Simulation summary

According to r²SCAN, a K atom occupying a Ga lattice site in wurtzite GaN [P6₃mc, No. 186] has a Q_Bader(K), q = +1 of 0.76 e, a Q_Bader(K), q = 0 of 0.74 e and a Q_Bader(K), q = -2 of 0.70 e. At the r²SCAN level, a K atom occupying a Hf lattice site in monoclinic HfO₂ [P2₁/c, No. 14] (remark: this charge state isn't settled) shows a Q_Bader(K), q = +1 of 0.82 e, a Q_Bader(K), q = -1 of 0.79 e and a Q_Bader(K), q = -3 of 0.78 e.